r²SCAN gives Ru on Zn's site in wurtzite ZnO (space group P63mc) (remark: the spin is unsure; this charge state isn't settled) a Ru site-projected magnetic moment inside the PAW augmentation sphere, defect charge +3 of 0.69 μ_B.